Simulation summary

When VZrPt2S8 (No. 156) (under an applied pressure of 1 GPa) is calculated with MVS, the net magnetization is 0.09 Bohr magnetons per atom. We ran HSE06+D3 on SiF4 (C2/c) (+2% biaxial strain in the (001) plane, other dimensions held) and found that its average distance from each atom to its closest neighbor is 1.564 Å, its minimum first-shell distance around F is 1.564 Å and its distance from F to its farthest first-shell neighbor is 1.565 Å. When tantalum monoarsenide (No. 109) (uniaxially strained by -2% along [100]) is calculated with optPBE-vdW, the volume per atom is 17.8 Å³/atom. We ran PET-OMat-S (machine-learned potential) on Zr3In2 (R-3m) and found that its elastic stiffness constant C44 is 36.65 GPa, its isotropic Poisson ratio (VRH) is 0.393, its polycrystalline longitudinal elastic wave velocity vl is 4.023 km s⁻¹, its polycrystalline transverse sound velocity is 1.690 km s⁻¹ and its ΘD (elastic) is 200.9 K. When ordered In0.5Ga0.25Al0.25N (No. 44) is calculated with DFT-PBEsol, the reciprocal of the direction-averaged inverse hole effective mass is 0.713 mₑ. We ran DFT-PBEsol on CsIF2 (No. 166) and found that its ΔEf is -1.99 eV atom⁻¹. When RuIrAg3Al5 (No. 8) is calculated with DFT-PBEsol, the volume per atom is 16.4 Å³/atom. We ran rVV10 on C6H4BrNO (No. 4) (under an applied pressure of 4 GPa) and found that its reciprocal of the direction-averaged inverse hole effective mass is 2.747 mₑ. We ran DFT-r2SCAN on Ca3Y (No. 65) and found that its volume per atom is 39.8 Å³/atom. We ran DFT-r2SCAN on NaCuMnSe2 (No. 8) (biaxially strained by +0.8% in the (001) plane) and found that its net magnetization is 0.00 Bohr magnetons per atom. When ordered PbS0.25Se0.25Te0.5 (No. 12) is calculated with WC (remark: doubtful: it includes the strain energy of another functional's geometry), the ΔEf is -0.44 eV atom⁻¹. We ran DFT-r2SCAN on Cr4CoRh (No. 216) and found that its density of states N(E) averaged over approximately EF ± 0.2 eV is 0.737 states/eV per atom, its arithmetic mean of the Voigt and Reuss shear moduli is 119.7 GPa, its Young's modulus (Voigt–Reuss–Hill average) is 311.1 GPa, its elastic stiffness constant C11 is 390.0 GPa, its elastic stiffness constant C12 is 192.4 GPa and its elastic stiffness constant C44 is 136.0 GPa.